Calculated properties

We ran r²SCAN50 on SnC (space group R3m) and found that its volume is 15.4 Å³/atom.

We ran MACE-MPA-0 (machine-learned potential) on monoclinic Ag5Pd3 (space group P2/m) and found that its volume is 16.9 Å³/atom.

When tetragonal CsAuSe2 (space group P4/mbm) (at 2 GPa) is calculated with HSE06 hybrid DFT, the volume is 30.6 Å³/atom.

When hexagonal Hf2CAs (space group P63/mmc) (-2% biaxial strain in the (0001) plane) is calculated with DFT (PBEsol), the volume is 15.2 Å³/atom.

When trigonal Hf3ScBi2As2 (space group P3m1) is calculated with r2SCAN meta-GGA, the volume is 22.7 Å³/atom.

When orthorhombic WNb2Pt (space group Amm2) is calculated with BEEF-vdW, the volume is 17.0 Å³/atom.

When Pb2LiCuS2F2 (space group P-4m2) (-3.6% biaxial strain in the (001) plane) is calculated with rSCAN, the volume is 16.4 Å³/atom.

We ran HSE06 hybrid DFT on Lu3In5 (space group Cmmm) and found that its volume is 24.7 Å³/atom.